When Ti3Mo5 [Amm2] is calculated with r2SCAN, the ΔEf is -0.09 eV per atom.
When BaAg2SiSe4 [I-42m] is calculated with PET-OMAD-S (machine-learned potential), the ΔEf is -0.76 eV per atom.
When MoRu [Pm-3m] is calculated with PET-OMat-S (machine-learned potential), the ΔEf is 0.34 eV per atom.
We ran r2SCAN on CdSnO3 [R3c] and found that its ΔEf is -1.63 eV per atom.
We ran HSE06 on Rb2CsKAg4Se4 [C2/m] and found that its ΔEf is -0.79 eV per atom.
When Y2GaC [R-3m] is calculated with r2SCAN, the ΔEf is -0.51 eV per atom.
When Ti2MoZn [Fm-3m] is calculated with RPA@r²SCAN, the ΔEf is -0.12 eV per atom.
When TaW2Nb [F-43m] is calculated with vdW-DF, the ΔEf is -0.07 eV per atom.
When alpha-VIr [Cmmm] is calculated with PBEsol, the ΔEf is -0.53 eV per atom.
When Hf3TeSe2H3I3 [Cm] is calculated with SevenNet-l3i5+D3(BJ) (machine-learned potential), the ΔEf is -1.07 eV per atom.
We ran r2SCAN on La4Pt4SbAs3 [Imm2] and found that its ΔEf is -1.43 eV per atom.
We ran r2SCAN on Mg4GeS5 [I4] and found that its ΔEf is -1.36 eV per atom.